DFT results

Zn substituting for Al near the a-Al2O3/a-InGa3Zn2O8 interface, 1.3 Å deep in the a-Al2O3 layer measured from interface 2, bonded to 4 O by TASK (remark: one site in one model; one charge is only metastable; the glass itself may hold the carrier; a charge may be bound only by the small cell; the same calculation in HSE06 missed its lab check) → (0/-1) charge transition level above the VBM of amorphous InGa3Zn2O8 0.19 eV